Simulation summary

When interstitial hydrogen in FeAsP3 in No. 15 is calculated with the study of a defect in HSE06 (on r2SCAN+rVV10's structures), the E_C − E_D (HSE06) is 0.43 eV and the HSE06 energy separation between the deepest defect level and the nearest band edge is 0.43 eV.
We ran the study of a defect in HSE06 (on r2SCAN's structures) on a substitutional oxygen impurity at the nitrogen site in AlWN3 in No. 9 and found that its E_C − E_D (HSE06) is 0.85 eV, its defect acceptor charge transition level (CTL) relative to E_V from the HSE06 hybrid functional is 2.40 eV and its HSE06 energy separation between the deepest defect level and the nearest band edge is 0.85 eV.